MgInAlO₄ (R3m, #160) by HSE06 => calculated E_gap 4.06 eV
HZO (Pc, #7), ε_biax = -4.5% in the (001) plane, all other strains zero by PBE => calculated E_gap 4.20 eV
alpha-cesium lead iodide, at a pressure of 4 GPa by PBE => calculated E_gap 0.85 eV
wurtzite SiGe, ε_biax = +2.4% in the (11-20) plane by PBE0 => calculated E_gap 1.42 eV [expt.: Si0.5Ge0.5 (alloy, amorphous): optical gap 1.45 eV (film, hydrogenated a-Si,Ge:H, about 50 at.% Ge, glow discharge, Tauc plot)]